DFT results

compound, space group, system, method, remark, result
strontium silver oxide SrAg2O2, P-3m1, -, WC, -, calculated band gap 0.00 eV
L12 Au3Ni, -, -, HSE06, without LO-TO splitting, maximum zone-center phonon frequency (no LO-TO splitting) 168 cm^-1
Zn2PtAg, P4/mmm, -, PET-MAD-S 1.6 (machine-learned potential), -, elastic stiffness constant C44 53.67 GPa; Poisson's ratio (Voigt–Reuss–Hill average) 0.327; longitudinal wave speed c_L in a polycrystal 3.751 km/s; polycrystalline transverse sound velocity 1.903 km/s; Θ_D (elastic) 257.7 K
ordered Hf0.5Zr0.5O2, Pmmn, +0.75% shear strain between [010] and [100], TASK, -, calculated E_g (direct) 5.449 eV